Computed values

DFT (LDA) run on Nd2CuO4 (I4/mmm) finished: a-axis lattice constant = 3.855 angstrom, lattice constant c = 11.60 angstrom, crystallographic density Dx = 8.014 g/cm^3, mean nearest-neighbour distance = 2.128 angstrom, d_min(Cu–first shell) = 1.928 angstrom, longest Cu–X distance (X = first-shell neighbor) = 1.928 angstrom; vs experiment: a = 3.945, c = 12.171 Å (Nd2CuO4 type, X-ray diffraction), density = 7.3 g/cm³ (tetragonal)